First-principles data

Calculations on InGaAl2O6 [R3, rhombohedral] (+0.75% (0001) biaxial strain) with SevenNet-0 (machine-learned potential) yield a volume of 10.2 Å³ per atom.
With GFN1-xTB (tight binding), we obtain for In3AlN4 [Pm, monoclinic] a volume of 16.0 Å³ per atom.